First-principles data

According to LDA on r2SCAN geometries, the intrinsic stacking fault (ISF) on (111) in platinum (Pt) (No. 225) (biaxially compressed by 2% in the plane) (remark: not checked against measurements) has a planar fault energy of 248 mJ/m².

At the LDA on r2SCAN geometries level, the antiphase boundary on (110) in CdTe (F-43m) (after sliding sideways from the ideal structure, under 2% compressive biaxial strain in the plane) (remark: not checked against measurements) shows a planar fault energy of 959 mJ/m².

At the PBEsol on r2SCAN geometries level, the (110) APB in indium monophosphide (InP) (No. 216) (laterally shifted from the ideal geometry, 3% out-of-plane tension, constant-stress work term included) (remark: not checked against measurements) shows a planar fault energy of 384 mJ/m².

According to PBEsol on r2SCAN geometries, the intrinsic stacking fault on (111) in a random fcc Cu0.917Pt0.083 alloy (without segregation) (remark: the same calculation in r2SCAN missed its lab check) has a specific fault energy of 61.1 mJ/m².

At the HSE06 on r2SCAN geometries level, the (111) CTB in carborundum (SiC) (No. 216) (rotational twin, free-hole concentration 10×10²⁰ cm⁻³) (remark: not checked against measurements; the cell has little or no gap) shows a planar fault energy of -9.6 mJ/m².

At the PBEsol on r2SCAN geometries level, the intrinsic stacking fault (ISF) on (111) in gallium(III) antimonide (GaSb) (No. 216) (n-type, carrier concentration 10×10²⁰ cm⁻³) (remark: not checked against measurements) shows a planar fault energy of 38.4 mJ/m².

According to DFT-r2SCAN, the inversion domain boundary of the type IDB* on (11-20) in AlN (P63mc) (remark: not checked against measurements) has a planar fault energy of 285 mJ/m².

According to LDA on r2SCAN geometries, the intrinsic stacking fault (ISF) on (111) in zinc(II) sulfide (ZnS) (No. 216) (hole concentration 2×10²⁰ cm⁻³) (remark: not checked against measurements) has a planar fault energy of 16.5 mJ/m².

At the HSE06 on r2SCAN geometries level, the inversion domain boundary of the type IDB* on (11-20) in InN (P63mc) (remark: not checked against measurements) shows a planar fault energy of 227 mJ/m².

According to HSE06 on r2SCAN geometries, the (111) coherent twin boundary with a cation twin plane in scandium(III) nitride (ScN) (No. 225) (remark: not checked against measurements) has a planar fault energy of 1009 mJ/m².

At the LDA on r2SCAN geometries level, the four-layer ABAB-stacked (hexagonal) inclusion on (111) in indium monoarsenide (InAs) (No. 216) (two-interface total) (remark: not checked against measurements) shows a planar fault energy of 70.9 mJ/m².

At the PBEsol on r2SCAN geometries level, the (111) CTB in zinc monoselenide (ZnSe) (No. 216) (twinned by rotation, not reflection, normal strain −3%, stress held constant and its work counted) (remark: not checked against measurements) shows a planar fault energy of 14.2 mJ/m².

According to PBEsol on r2SCAN geometries, the (111) CTB in boron monoarsenide (BAs) (No. 216) (rotational twin, ε_xx = ε_yy = +2% (x, y in the twin plane)) (remark: not checked against measurements) has a planar fault energy of 23.0 mJ/m².

According to DFT-r2SCAN, the (001) APB in Cu3Pt (No. 221) (one half-crystal displaced by 1/2[110] relative to the other) (remark: this method missed its lab check) has a planar fault energy of -15.2 mJ/m².

According to LDA on r2SCAN geometries, the (111) CTB in indium monoantimonide (InSb) (No. 216) (rotation twin, stretched 3% perpendicular to the twin plane, work against the corresponding constant stress counted) (remark: not checked against measurements) has a planar fault energy of 16.1 mJ/m².

At the RPBE on r2SCAN geometries level, the coherent twin boundary on (112) in Nb (Im-3m) (after sliding sideways from the ideal structure) (remark: not checked against measurements) shows a planar fault energy of 235 mJ/m².

At the LDA on r2SCAN geometries level, the (110) APB in boron nitride (BN) (No. 216) (laterally shifted from the ideal geometry, 3% out-of-plane tension, constant-stress work term included) (remark: not checked against measurements) shows a planar fault energy of 5811 mJ/m².

According to HSE06 on r2SCAN geometries, the (111) CTB in aluminium arsenide (AlAs) (No. 216) (rotational twin, ε_xx = ε_yy = +2% (x, y in the twin plane)) (remark: not checked against measurements) has a planar fault energy of 14.8 mJ/m².

At the HSE06 on r2SCAN geometries level, the (0001) I1 intrinsic stacking fault in gallium mononitride (GaN) (No. 186) (n-type, carrier concentration 10×10²⁰ cm⁻³) (remark: not checked against measurements) shows a planar fault energy of 25.8 mJ/m².

According to PBEsol on r2SCAN geometries, the superlattice intrinsic stacking fault on (111) in TiAl (P4/mmm) (with a shift of 1/6[11-2]) (remark: the same calculation in r2SCAN missed its lab check) has a planar fault energy of 164 mJ/m².

At the HSE06 on r2SCAN geometries level, the (0001) I2 intrinsic stacking fault in zinc monoxide (ZnO) (No. 186) (compressed by 3% perpendicular to the plane, with the work term for that constant stress included) (remark: not checked against measurements) shows a planar fault energy of 106 mJ/m².

At the PBEsol on r2SCAN geometries level, the intrinsic stacking fault (ISF) on (111) in germanium (Ge) (No. 227) (hole concentration 10×10²⁰ cm⁻³) (remark: not checked against measurements) shows a planar fault energy of 65.6 mJ/m².

According to HSE06 on r2SCAN geometries, the (111) CTB in gallium monophosphide (GaP) (No. 216) (rotational twin, n-type, carrier concentration 2×10^20 cm^-3) (remark: not checked against measurements; the cell has little or no gap) has a planar fault energy of 17.7 mJ/m².

According to PBEsol on r2SCAN geometries, the (112) APB in CuPd (No. 221) (one half-crystal displaced by 1/2[11-1] relative to the other) (remark: the same calculation in r2SCAN missed its lab check) has a planar fault energy of 200 mJ/m².